1. MgBe₃Po₂Te₂ [No. 115], H in an interstitial position: the study of a defect (r²SCAN+rVV10, against HSE06's band edges) ΔHf of the defect at EF = E_VBM + Eg/2 in its most favorable growth limit 1.08 eV
2. La₄Al₂O₉ [No. 14], K in an interstitial position: the study of a defect (r²SCAN, against HSE06's band edges, with one trapped carrier's self-interaction removed) ΔHf of the defect at EF = E_VBM + Eg/2 in its most favorable growth limit 0.44 eV, E_f(K_i) at EF = E_VBM + Eg/2 with μ_K at its elemental value 0.44 eV
3. NbSe₂S₂ [No. 12], H in an interstitial position: the study of a defect (r²SCAN+rVV10, against HSE06's band edges) ΔHf of the defect at EF = E_VBM + Eg/2 in its most favorable growth limit 0.51 eV
4. Sr3PbS4 [R-3m], P on S's site: the study of a defect (r²SCAN, against HSE06's band edges, with one trapped carrier's self-interaction removed) ΔHf of the defect at EF = E_VBM + Eg/2 in its most favorable growth limit 0.90 eV
5. Ba2Bi2O5 [P21/c], interstitial H: the study of a defect (r²SCAN, against HSE06's band edges, with one trapped carrier's self-interaction removed) ΔHf of the defect at EF = E_VBM + Eg/2 in its most favorable growth limit 0.03 eV
6. MgBe₃Te₄ [No. 115], H in an interstitial position: the study of a defect (r²SCAN+rVV10, against HSE06's band edges) ΔHf of the defect at EF = E_VBM + Eg/2 in its most favorable growth limit 1.68 eV
7. Ga3Al4SbAs6 [C2], interstitial H: the study of a defect (r²SCAN, against HSE06's band edges) ΔHf of the defect at EF = E_VBM + Eg/2 in its most favorable growth limit 1.65 eV
8. Al₃SbBr₆ [No. 173], Be atom occupying an Al lattice site: the study of a defect (r²SCAN+rVV10, against HSE06's band edges, with one trapped carrier's self-interaction removed) ΔHf of the defect at EF = E_VBM + Eg/2 in its most favorable growth limit 0.99 eV
9. BeAl₂SbAsTe [No. 156], H in an interstitial position: the study of a defect (r²SCAN+rVV10, against HSE06's band edges) ΔHf of the defect at EF = E_VBM + Eg/2 in its most favorable growth limit 1.14 eV
10. Tl3CdBr2Cl3 [C2/m], S on Cl's site: the study of a defect (r²SCAN+rVV10, against HSE06's band edges, with one trapped carrier's self-interaction removed) ΔHf of the defect at EF = E_VBM + Eg/2 in its most favorable growth limit -0.19 eV
11. chalcopyrite CuAlS2 [I-42d], interstitial H: the study of a defect (r²SCAN+rVV10, against HSE06's band edges) ΔHf of the defect at EF = E_VBM + Eg/2 in its most favorable growth limit 1.80 eV, E_f(H_i⁺, EF = E_VBM) 0.85 eV
12. LuSI [No. 59], P atom occupying a S lattice site: the study of a defect (r²SCAN+rVV10, against HSE06's band edges) ΔHf of the defect at EF = E_VBM + Eg/2 in its most favorable growth limit 1.35 eV